Computed values

LDA predicts that FeCo2NiB4 (Pm) (+1% isotropic strain within the (010) plane) has a unit-cell edge length a of 3.908 Å, a unit-cell edge length b of 3.000 Å, a cell length c of 5.107 Å, a density ρ of 7.646 g cm⁻³, an average nearest-neighbor distance ⟨dNN⟩ of 1.936 Å and a min. Co–1NN distance of 2.034 Å.
PET-OMat-S+D3(BJ) (machine-learned potential) predicts that ordered YSc0.5Ga0.5N2 (R3m) has a compression modulus of 177 GPa.
MACE-MPA-0 (machine-learned potential) gives Sc5In2N7 (I4/mmm) (+2% (110) biaxial strain, out-of-plane dimension fixed) a strain-induced change in total energy of 11.99 meV per atom and a mean in-plane normal stress in the tension-positive convention of 7.600 GPa.
PBE+D3 predicts that ordered In0.5Al0.5N (R3m) (uniaxially strained by +1.6% along [0001], zero transverse strain) has an electron band mass of 0.10 m0.
r2SCAN predicts that Ga7Te10 (R32) (uniaxial strain ∥ [1-100]: -1.2%) has a calculated direct gap Eg,dir of 1.167 eV.
PBEsol predicts that Fe6PtNi (P4/mmm) (remark: doubtful) has a cell length c of 6.165 Å.
LDA predicts that ZrCoSb (F-43m) (at the lattice parameters of ZrCoBi) has an electron band mass of 1.72 m0.
PET-OMAD-S+D3(BJ) (machine-learned potential) predicts that LiScS2 (R-3m) has a lowest zone-center optical phonon frequency (negative if imaginary) of 213.2 cm-1.
GFN1-xTB (tight binding) gives NbMoS4 (R3m) (+1.6% uniaxial strain along [1-100]) a cell volume per atom of 16.9 A^3/atom.
PET-OMAD-S (machine-learned potential) gives zincblende CdSe (F-43m) (at 6 GPa) (remark: without LO-TO splitting) a highest phonon wavenumber at q = 0 (without LO–TO splitting) of 197 cm-1. When CdSe (zincblende, F-43m) at ambient pressure is measured, the zone-centre TO phonon is 169 cm⁻¹ (300 K).
PBE gives Ni8In3Bi (P-6m2) (at 6 GPa) a calculated band gap Eg of 0.00 eV.
LDA gives ordered W0.5Mo0.5Si2 (Cmmm) (+3% isotropic strain within the (100) plane) a longest W–neighbour distance in the first coordination sphere of 2.691 Å and a strain component in the direction normal to (100) of -1.020 %.